Simulation summary

gas-phase ligand-exchange reaction SiH$_3$N(CH$_3$)$_2$ + SiH$_2$Cl$_2$ → SiH$_3$Cl + SiH$_2$ClN(CH$_3$)$_2$ by CCSD(T)//ωB97X-D3(BJ) (remark: not checked against measurements) -> 298 K reaction enthalpy -20.3 kJ mol⁻¹
reaction of AlH(CH$_3$)$_2$ with CH$_3$OH to form AlH(CH$_3$O)(CH$_3$) and CH$_4$ in the gas phase by ωB97M-V//ωB97X-D3(BJ) -> 298 K reaction enthalpy -145.0 kJ mol⁻¹, free enthalpy of reaction Δ$_r$G at 100 °C and 1 bar -134.4 kJ mol⁻¹, free enthalpy of reaction Δ$_r$G at 200 °C and 1 bar -131.5 kJ mol⁻¹, free enthalpy of reaction Δ$_r$G at 300 °C and 1 bar -128.5 kJ mol⁻¹, free enthalpy of reaction Δ$_r$G at 400 °C and 1 bar -125.4 kJ mol⁻¹
the gas-phase reaction Mo(CO)5 + Si(OH)2(OSiH3)2 → MoH(OSi(OH)(OSiH3)2)(CO)5, second reactant: a molecular model of a geminal silanol; surface modeled: silica by ωB97M-V//ωB97X-D3(BJ) (remark: not checked against measurements) -> 298 K reaction enthalpy -37.1 kJ mol⁻¹, free enthalpy of reaction Δ$_r$G at 100 °C and 1 bar 36.2 kJ mol⁻¹, free enthalpy of reaction Δ$_r$G at 200 °C and 1 bar 56.5 kJ mol⁻¹, free enthalpy of reaction Δ$_r$G at 300 °C and 1 bar 76.7 kJ mol⁻¹, free enthalpy of reaction Δ$_r$G at 400 °C and 1 bar 96.7 kJ mol⁻¹
gas-phase reaction Al(dmap)(CH3)2 → Al(CH3N(CH3)CHCH(CH3)O)(CH3) + CH4, dmap: 1-dimethylamino-2-propoxide by r²SCAN-D4//PBE0-D3(BJ) (remark: not checked against measurements) -> ΔH_298K of reaction 159.5 kJ mol⁻¹
gas-phase reaction Sc(OiPr)3 → ScH(OiPr)2 + Me2CO by ωB97M(2)//PBE0-D3(BJ) (remark: not checked against measurements) -> ΔH_298K for the reaction 230.7 kJ mol⁻¹
gas-phase reaction Rh(cod)Cp → Rh(cyclo[CH2CH2CHCHCH2CHCHCH]) + CpH, cod: 1,5-cyclooctadiene by RPBE//PBE0-D3(BJ) (remark: not checked against measurements; a ground state's spin is unsure) -> ΔH_298K of reaction 283.4 kJ mol⁻¹
the gas-phase ligand exchange Pt(acac)2 + Al(CH3)3 → Pt(acac)(CH3) + Al(acac)(CH3)2, acac: acetylacetonate by r²SCAN-D4//ωB97X-D3(BJ) (remark: not checked against measurements) -> 298 K reaction enthalpy -47.2 kJ mol⁻¹
the gas-phase reaction cyclo[CH(CH3)CH2CH2CH2CH2] → cyclo[C(CH3)CH2CH2CH2CH2] + H by PBE0-D3(BJ) (remark: not checked against measurements) -> ΔH_298K of reaction 372.6 kJ mol⁻¹, reaction entropy at 298 K and 1 bar 131 J/(mol K)
gas-phase reaction Nb(OEt)5 → NbH(OEt)4 + MeCHO by ωB97M(2)//PBE0-D3(BJ) (remark: not checked against measurements) -> ΔH_298K for the reaction 187.9 kJ mol⁻¹
gas-phase reaction CH3CH2OH + cyclo[NHSiH2NHSiH2] → CH3CH2OSiH2NHSiH2NH2, second reactant: a molecular model of a silazane ring of two Si; surface modeled: silicon nitride by ωB97M-V//ωB97X-D3(BJ) (remark: not checked against measurements; a structure keeps a stray imaginary mode) -> 298 K reaction enthalpy -139.5 kJ mol⁻¹, free enthalpy of reaction Δ$_r$G at 100 °C and 1 bar -85.4 kJ mol⁻¹, free enthalpy of reaction Δ$_r$G at 200 °C and 1 bar -70.0 kJ mol⁻¹, free enthalpy of reaction Δ$_r$G at 300 °C and 1 bar -54.6 kJ mol⁻¹, free enthalpy of reaction Δ$_r$G at 400 °C and 1 bar -39.2 kJ mol⁻¹
gas-phase oxidative addition Ir(EtCp) + Si2H6 → Ir(EtCp)(SiH3)2 by ωB97M-V//ωB97X-D3(BJ) (remark: this method missed its lab check on transition metals' reaction enthalpies; strong spin-orbit coupling is left out) -> 298 K reaction enthalpy -356.4 kJ mol⁻¹, free enthalpy of reaction Δ$_r$G at 100 °C and 1 bar -287.7 kJ mol⁻¹, free enthalpy of reaction Δ$_r$G at 200 °C and 1 bar -268.5 kJ mol⁻¹, free enthalpy of reaction Δ$_r$G at 300 °C and 1 bar -249.2 kJ mol⁻¹, free enthalpy of reaction Δ$_r$G at 400 °C and 1 bar -230.1 kJ mol⁻¹
gas-phase reaction CH2F2 → CHF + HF by ωB97M(2)//PBE0-D3(BJ) (remark: not checked against measurements) -> ΔH_298K of reaction 332.2 kJ mol⁻¹
the gas-phase reaction ZnMe(OMe) → ZnHMe + HCHO by r²SCAN-D4//PBE0-D3(BJ) (remark: not checked against measurements) -> ΔH_298K for the reaction 131.6 kJ mol⁻¹
gas-phase reaction Si(OMe)3(O2CH) → SiH(OMe)3 + CO2 by CCSD(T)//PBE0-D3(BJ) (remark: not checked against measurements) -> ΔH_298K for the reaction 85.7 kJ mol⁻¹
gas-phase reaction cyclo[CHCHCHCHCHCHCHCH] → cyclo[CCHCHCHCHCHCHCH] + H by CCSD(T)//PBE0-D3(BJ) -> ΔH_298K of reaction 409.5 kJ mol⁻¹
gas-phase reaction BiH2(iPr) → BiH + C3H8 by PBE0-D3(BJ) (remark: not checked against measurements; spin-orbit coupling is treated only roughly) -> ΔH_298K for the reaction -19.3 kJ mol⁻¹, reaction entropy at 298 K and 1 bar 129 J/(mol K)